formula	symmetry	case	lab value	functional	result
wurtz-stannite copper zinc silicon sulfide	-	-	optical gap 3.25 eV (orthorhombic wurtz-stannite, optical band edge)	evGW0@r²SCAN	theoretical widest DOS gap near the Fermi level EF 2.307 eV; theoretical energy gap between occupied and unoccupied states 2.307 eV
Nb5WPtAl	Pmm2	-	-	DFT-r2SCAN	ρ 10.65 g/cm^3; mean distance to the closest neighbouring atom 2.628 Å; lattice parameter along the a axis 5.125 Å; cell length b 5.132 Å; lattice parameter c 5.162 Å; mean nearest-neighbour (NN) distance of tungsten for a coordination number of 14 2.978 Å
Nb5In	P4/mmm	-	-	HISS	electronic density of states near the Fermi level (within about 0.2 eV) 0.639 states/eV per atom
TaNi6Zn	P-6m2	Al_Zn, 1 of 6 replaced	-	HISS	electronic density of states near the Fermi level (within about 0.4 eV) 0.280 states/eV per atom